hydrogen-terminated GaN(000-1) surface, neutral Sb atom on N's site, H on three top atoms in four, 1.05 nm² cell | RPBE//r2SCAN+rVV10 (remark: r2SCAN+rVV10 missed its lab check; includes a rearrangement of the surface) | E_seg (atomic layer 5 → covered site in layer 1, negative = favorable): -2.85 eV | segregation energy E(threefold top-layer site) − E(atomic layer 5): -4.69 eV | segregation energy from the fifth to the third atomic layer (negative if favorable): -0.79 eV